DFT results

With r2SCAN+rVV10, we obtain for the reaction Hf(NMe2)4 → Hf(NMe2)3* + NMe2* (Hf(NMe2)4 = tetrakis(dimethylamido)hafnium) on clean TiN(100) (1.16 nm² cell) (remark: crowded by its periodic images) a dTS(Hf–N) of the bond cleaved in the reaction of 3.50 angstrom and a lower limit on the imaginary-mode wavenumber at the TS of 148 cm-1. With harmonic transition-state theory on optB88-vdW//rev-vdW-DF2, we obtain for *C2H4 → *CH2CH + *H on the Al/Sc-terminated Al3Sc(111) facet (remark: the same calculation in rev-vdW-DF2 missed its lab check on barriers) a 200 °C forward rate constant, log10(k/s⁻¹) of 3.5, a 300 °C forward rate constant, log10(k/s⁻¹) of 5.2, a 400 °C forward rate constant, log10(k/s⁻¹) of 6.4, a log10(k_rev/s⁻¹) at 300 °C, per site at unit coverages of 5.5 and a log10 of the reactive sticking coefficient at 300 °C of -3.3. Calculations on a free-standing (011) film of 8 cation layers cut from polar orthorhombic (Pca21) HfO2 (polar axis c, with 1 × (F⁻ added on the positive face and H⁺ added on the negative face) per 37 Å² cell) with HSE06 on r2SCAN+rVV10 geometries (remark: not checked against measurements; sensitive to the arrangement of H; the k-mesh can miss a band edge) yield an ionization energy (IE) of the surface toward which the polarization points of 8.99 eV, an ionisation energy I of the surface with negative bound charge of 6.25 eV, an EA (positive polar face) of 4.05 eV, an Eea (negatively polarised face) of 1.31 eV and a calculated bandgap energy (counting any surface states) of 4.94 eV. Calculations on the reaction O-H* + Mo(MeCp)(CO)2(NO) → O-Mo(CO)2(NO)* + MeCpH (Mo(MeCp)(CO)2(NO) = dicarbonyl(methylcyclopentadienyl)(nitrosyl)molybdenum) at a full inhibitor layer of acetylacetone (enol) (bound by Hacac + OH* → C5H7O2* + H2O; 3.6 per nm²), less one molecule per cell, on a-Al2O3 slab with 7.2 surface OH per nm² (1.11 nm² cell) with r2SCAN+rVV10 (remark: one patch of a glass that a learned potential made; the slab has a lower form) yield a length of the reacting H–C bond in the transition-state structure of 1.33 angstrom, a length of the reacting Mo–O bond in the transition-state structure of 2.09 angstrom, a length of the reacting O–H bond in the transition-state structure of 1.36 angstrom, a reacting Mo-C distance at the transition state, shortest of 5 of 2.62 angstrom and a reacting Mo-C distance at the transition state, longest of 5 of 3.60 angstrom. With LDA, we obtain for orthorhombic Pca2_1 ZrO2:Al (6.25% of cation sites) with compensating vacancies on 1.56% and additional uncompensated vacancies on 1.56% of the O sites (stress-free, one quasi-random Zr30Al2O62 cell) (remark: not checked against measurements) a cell length a of 5.182 angstrom, a b-axis length of 4.993 angstrom and a unit-cell edge c of 5.006 angstrom. Calculations on an O atom (neighbours Zn at 1.99 Å (which has 4 O), Zn at 1.99 Å (4 O), Zn at 2.08 Å (4 O), In at 2.08 Å (4 O); 2.57 Å from the defect) at interstitial H (charge -1; as H on metal; nearest metals Zn at 1.7 Å, Zn at 1.7 Å, Zn at 2.6 Å, In at 3.0 Å and Zn at 3.1 Å) in amorphous indium zinc oxide with an atomic In:Zn ratio of 1:3 with LAK on r2SCAN geometries (remark: such values missed their lab check; a learned potential made the glass; usually not the lowest form at this charge; includes a lasting rearrangement of the glass) yield a ¹⁷O C_Q of -1.69 MHz and a η (EFG) of 0.22. Calculations on Si replacing Al at the 180° (10-10) DW in wurtzite-phase AlN (the zigzag inversion boundary IDB*, at +2% biaxial strain across the polar axis, charge +1, one defect per 93 Å² of wall, wall moving held flat) with r2SCAN on r2SCAN+rVV10 geometries (remark: not checked against measurements; uncorrected for its images' field, which can attract the wall) yield a barrier to the wall stepping through the defect in the more favorable direction of 3.043 eV, an Eb (wall step through the defect, harder direction) of 3.184 eV, an overall energy barrier for the domain wall to pass the defect, easier direction of 3.106 eV and a ΔE_barrier for the DW to pass the defect, overall, harder direction of 3.184 eV. With RPBE//rev-vdW-DF2, we obtain for the reaction CH2C(O)CHC(CH)O* + O* → CH2C(O)CHC(C)O* + OH* on Mo(111) (remark: not checked against measurements) a reaction energy with each species adsorbed separately of -0.16 eV. Calculations on amorphous indium gallium oxide (In:Ga = 3:1 in atomic ratio) with interstitial oxygen (at a site where it rests at charge 0 as a peroxide ion, with O bonded to In at 2.23 Å, In at 2.24 Å, and O bonded to In at 2.07 Å, In at 2.17 Å) with HSE06 (relaxed in HSE06) (remark: a learned potential made the glass; not checked against measurements, and a related check on crystals missed; one site in one model) yield a charge-state transition level (0/−) under the CBM of 0.10 eV, a charge-state transition level (−/2−) under the CBM of 1.29 eV, a charge-state transition level (0/2−) referenced to the VBM of 1.69 eV, an acceptor ionization energy (0/−) of 2.29 eV and a charge-state transition level (−/2−) referenced to the VBM of 1.09 eV. Calculations on the gas-phase dissociative ionization e⁻ + MoO2(Me-amd) → MoO2 + Me-amd⁺ (rearranged) + 2 e⁻ (Me-amd: N,N'-dimethylacetamidinato) with B2GP-PLYP-D3(BJ)//ωB97X-D3(BJ) (remark: not checked against measurements) yield a thermodynamic threshold (T = 0 K) of 13.38 eV. Calculations on the etch step HF(g) → F (on 1 W) + H (on 1 O) (HF splitting its H-F bond, starting over W and O) on bare m-WO3(001) surface (1.08 nm² cell) with transition-state theory on ωB97M-V//r2SCAN+rVV10 (remark: not checked against measurements) yield a log10 of the reaction rate per free site (s⁻¹) from the gas at 1 Torr and 250 °C of 3.9, a log10 of the reaction rate per free site (s⁻¹) from the gas at 1 Torr and 600 °C of 3.3, a log10 of the first-order rate constant in s⁻¹ for reaction of the adsorbed reactant at 25 °C of 4.2, a log10 of the first-order rate constant in s⁻¹ for reaction of the adsorbed reactant at 250 °C of 7.9 and a log10 of the first-order rate constant in s⁻¹ for reaction of the adsorbed reactant at 600 °C of 9.9. Calculations on the silicon–vacancy complex (Si_Zn–Vac_Zn) in wurtzite zinc(II) oxide (charge 0, atom: O with 1 Si at 1.67 Å and 3 Zn at 2.10 to 2.19 Å, 1.7 Å from the defect) with PBEsol ΔSCF on r2SCAN geometries (remark: such values missed their lab check) yield an O 1s core-level shift relative to the perfect crystal of 1.21 eV. With LAK on r2SCAN geometries, we obtain for an O atom (bonded to 2 Ga and 1 Zn at 1.83 to 2.06 Å) in amorphous In-Ga-Zn oxide (In:Ga:Zn = 1:4:1) (defect-free, quenched sample 1) (remark: such values missed their lab check; a learned potential made the glass) a ¹⁷O C_Q of 3.89 MHz. Calculations on a Ga atom (bonded to 5 O; to 4 O without the defect; 3.88 Å from the defect) at interstitial H (charge -1; as a hydroxyl; nearest metals In at 2.4 Å, In at 2.5 Å, In at 2.5 Å, In at 2.6 Å and In at 3.1 Å) in amorphous In-Ga-Zn oxide (In:Ga:Zn = 10:1:1) with HSE06 on r2SCAN geometries (remark: such values missed their lab check; a learned potential made the glass; it may ionize in a larger cell; metals trap two of the electrons, and in HSE06 such forms are almost never as stable as charge +1; includes a lasting rearrangement of the glass) yield a ⁷¹Ga C_Q of 20.0 MHz. With B2GP-PLYP-D3(BJ)//ωB97X-D3(BJ), we obtain for the gas-phase ion-pair formation e⁻ + Ni(PMe3) → Ni⁻ + PMe3⁺ + e⁻ (remark: not checked against measurements; the double hybrid and the other functionals disagree; a ground state's spin is unsure) a thermodynamic threshold (T = 0 K) of 9.03 eV. Calculations on an isolated slab with 6 metal-atom layers built from bulk ferroelectric Pca21 ZrO2 in the (100) orientation (polar axis c, at -1.5% biaxial strain, bare) with r2SCAN+rVV10 (remark: this method missed its lab check) yield an interlayer relaxation between cation layers 1 and 2 relative to the bulk (numbered from the surface, averaged over both faces) of 1.6 %, an interlayer relaxation between cation layers 2 and 3 relative to the bulk (numbered from the surface, averaged over both faces) of 0.9 % and an interlayer relaxation between cation layers 3 and 4 relative to the bulk (numbered from the surface, averaged over both faces) of 0.6 %.